Within MACE-MPA-0 (machine-learned potential), the (0001) facet of W-Rh compound WRh3 [#194] (thickness t = 6.5 Å) is found to have a surface energy σ of 2.23 J m-2.
The (001) facet of C49 ZrSi2 (thickness t = 9.2 Å) was studied in SevenNet-0 (machine-learned potential), where its surface energy σ equals 1.69 J m-2.
Within PET-OMat-S (machine-learned potential), the (001) facet of magnesium zinc oxide Mg2ZnO3 [#71] (thickness t = 17.9 Å) is found to have a surface energy σ of 2.01 J m-2.
Within PET-MAD-S 1.6 (machine-learned potential), the (001) surface of FeSi-type RuSi [P213] (4.7 Å film) is found to have a surface energy σ of 2.25 J m-2.
Within PET-MAD-S 1.6 (machine-learned potential), the (001) facet of alpha-ZrSi [#62] (thickness t = 5.3 Å) is found to have a surface energy σ of 2.30 J m-2.
The (11-20) surface of TaNbFe4Al2 [R-3m] (8.4 Å film) was studied in PBEsol (remark: doubtful: it includes the strain energy of another functional's geometry), where its surface energy σ equals 3.00 J m-2.
Within SevenNet-l3i5 (machine-learned potential), the (11-20) surface of wurtzite CdSe [P63mc] (4.3 Å film) is found to have a surface energy σ of 0.20 J m-2.
Within CHGNet 0.3.0 (machine-learned potential), the (001) facet of Li4NH [#88] (thickness t = 12.3 Å) is found to have a surface energy σ of 0.54 J m-2.
The (110) facet of hafnium tantalum niobium carbide HfTaNbC3 [#107] (thickness t = 6.8 Å) was studied in MACE-MPA-0 (machine-learned potential), where its surface energy σ equals 1.88 J m-2.
Within PBEsol, the (100) facet of rutile-type CoF2 (thickness t = 11.5 Å) is found to have a surface energy σ of 0.67 J m-2.
Within PET-OMat-S (machine-learned potential), the (11-20) facet of ordered Hf0.5Zr0.5N [#187] (thickness t = 9.4 Å) is found to have a surface energy σ of 1.93 J m-2.
The (11-20) facet of InGa2PSb2 [#156] (thickness t = 4.3 Å) was studied in PET-MAD-S 1.6 (machine-learned potential), where its surface energy σ equals 0.38 J m-2.
Within r2SCAN, the (110) facet of Ru-Ni-Al compound RuNiAl2 [#123] (thickness t = 12.6 Å) (remark: doubtful: it includes the strain energy of another functional's geometry) is found to have a surface energy σ of 2.11 J m-2.
As measured, Mo (bcc, Im-3m) has a mean surface energy of 2.2 J/m². Within revPBE, the (111) surface of Mo [Im-3m] (5.5 Å film) (remark: doubtful: it includes the strain energy of another functional's geometry) is found to have a surface energy σ of 3.11 J m-2.
The (11-20) surface of NbVC [P3m1] (6.0 Å film) was studied in PBEsol, where its surface energy σ equals 3.42 J m-2.
The (010) surface of HfPdSi [Pnma] (7.7 Å film) was studied in revPBE (remark: doubtful: it includes the strain energy of another functional's geometry), where its surface energy σ equals 2.11 J m-2.
The (11-20) surface of delafossite AgRhO2 [R-3m] (6.2 Å film) was studied in MACE-MPA-0 (machine-learned potential), where its surface energy σ equals 1.05 J m-2.
The (010) surface of WNbO4 [Cmmm] (3.5 Å film) was studied in PBE (remark: doubtful: it includes the strain energy of another functional's geometry), where its surface energy σ equals 1.21 J m-2.
Within PBEsol, the (111) facet of fluorite-type NiSi2 (thickness t = 15.6 Å) is found to have a surface energy σ of 1.22 J m-2.
Within SevenNet-0 (machine-learned potential), the (010) surface of SnGeO4 [Cmmm] (6.6 Å film) is found to have a surface energy σ of 0.81 J m-2.
Within PET-MAD-S 1.6 (machine-learned potential), the (001) facet of Th-Pd compound ThPd [#62] (thickness t = 11.6 Å) is found to have a surface energy σ of 1.42 J m-2.
The (001) facet of iron sulfide FeS [#62] (thickness t = 8.4 Å) was studied in WC (remark: doubtful), where its surface energy σ equals 0.91 J m-2.
The (111) facet of lithium oxide Li2O [#225] (thickness t = 15.9 Å) was studied in r2SCAN (remark: doubtful: it includes the strain energy of another functional's geometry), where its surface energy σ equals 0.63 J m-2.
The (100) facet of barium magnesium silicide BaMgSi [#129] (thickness t = 11.5 Å) was studied in PBEsol, where its surface energy σ equals 0.88 J m-2.
Within PBE, the (010) facet of ordered Sc0.75In0.25N [#11] (thickness t = 6.5 Å) is found to have a surface energy σ of 2.10 J m-2.
The (001) surface of Pt2Mo-type VNi2 [Immm] (15.0 Å film) was studied in PBE (remark: doubtful: it includes the strain energy of another functional's geometry), where its surface energy σ equals 2.67 J m-2.
Within SevenNet-0 (machine-learned potential), the (010) facet of V-Pt-Ni compound VPtNi [#44] (thickness t = 3.7 Å) is found to have a surface energy σ of 2.32 J m-2.
The (110) facet of Fe-Ni compound Fe3Ni2 [#139] (thickness t = 3.5 Å) was studied in PBEsol, where its surface energy σ equals 3.09 J m-2.
The (010) facet of titanium silicide TiSi [#65] (thickness t = 4.1 Å) was studied in PBEsol, where its surface energy σ equals 1.27 J m-2.
The (110) surface of ZnPb [Pm-3m] (12.9 Å film) was studied in WC, where its surface energy σ equals 0.62 J m-2.
Within LDA, the (11-20) facet of AgCrSeTe [#160] (thickness t = 7.5 Å) is found to have a surface energy σ of 0.59 J m-2.
The (100) facet of ordered W0.5Mo0.5Si2 [#12] (thickness t = 11.7 Å) was studied in PBEsol, where its surface energy σ equals 2.73 J m-2.